First-principles data

Task: estimate the PBEsol result for ordered Mg0.25Cd0.75S (space group R3m, rhombohedral) (+2.4% uniaxial strain along [0001]).
Answer: average transverse strain -0.728 %

Q: What does PBE give for ZnIn2 (space group I4/mcm, tetragonal) (+0.8% uniaxial strain along [001])?
A: The average transverse strain is -0.206 %.

Q: What does PBEsol give for ordered Mg0.5Zn0.5O (space group P3m1, trigonal) (+0.75% uniaxial strain along [0001])?
A: The average transverse strain is -0.236 %.

Task: estimate the LDA result for BaPbZr2O6 (space group Pmm2, orthorhombic) (+3% uniaxial strain along [001]).
Answer: average transverse strain -0.820 %

Task: estimate the PBE+D3(BJ) result for SnPtS4 (space group P3m1, trigonal) (-1.6% uniaxial strain along [11-20]).
Answer: average transverse strain 0.516 %

Task: estimate the PBEsol result for Mo4InSe8 (space group F-43m, cubic) (+1.5% uniaxial strain along [110]) (remark: doubtful: the cells may differ in a second way, such as a distortion that only some of them made, so their differences needn't come from the stated change).
Answer: average transverse strain -0.565 %

Q: What does PBE give for Y2CoGa8 (space group P4/mmm, tetragonal) (-1% uniaxial strain along [001])?
A: The average transverse strain is 0.258 %.

Task: estimate the PBE result for LiNbO3-type MgSiO3 (+3% uniaxial strain along [0001]).
Answer: average transverse strain -0.446 %

Task: estimate the PBEsol result for MgScPtSi (space group P63mc) (-4.5% uniaxial strain along [1-100]).
Answer: average transverse strain 1.738 %

Task: estimate the PBE result for ordered Zr0.4Ti0.6N (space group R-3m, rhombohedral) (-2% uniaxial strain along [1-100]).
Answer: average transverse strain 0.521 %

Q: What does PBE give for Nb2Co3Ag (space group R-3m, rhombohedral) (-1.5% uniaxial strain along [1-100])?
A: The average transverse strain is 0.546 %.

Task: estimate the PBEsol result for δ-MoN (space group P63mc) (-4.5% uniaxial strain along [0001]).
Answer: average transverse strain 1.729 %

Q: What does PBEsol give for HfNi2Si2 (space group I4/mmm, tetragonal) (-2% uniaxial strain along [001])?
A: The average transverse strain is 0.828 %.

Task: estimate the PBE result for Rb2Mg2SbBi (space group P4mm, tetragonal) (+2% uniaxial strain along [001]).
Answer: average transverse strain -0.371 %

Q: What does PBEsol give for Sr2TiRuO6 (space group I4/m, tetragonal) (-1.5% uniaxial strain along [001])?
A: The average transverse strain is 0.438 %.

Q: What does r²SCAN+D3(BJ) give for HfZr2S3Se3 (space group P3m1, trigonal) (-4.5% uniaxial strain along [11-20])?
A: The average transverse strain is 0.797 %.